DFT results

| compound | system | theory | remark | length of the Cu–O bond [Å] |
|---|---|---|---|---|
| clean Cu2O(111) | surface Cu atom (bonded to O; 1.2 Å below the surface's top heavy atom; one of 4 alike) | r2SCAN+rVV10 | another termination may be more stable; the surface is metastable, as it has a lower form | 1.91 |